{"compound": "NiRh", "space_group": "P4/mmm", "method": "r²SCAN", "magnetization μ_0M (r2SCAN) [T]": 0.86, "anisotropy field μ0H_A (self-consistent r2SCAN) [T]": 10.5, "upper bound on (BH)_max from self-consistent r2SCAN [kJ/m³]": 147, "hardness parameter κ from self-consistent r2SCAN calculations": 2.47}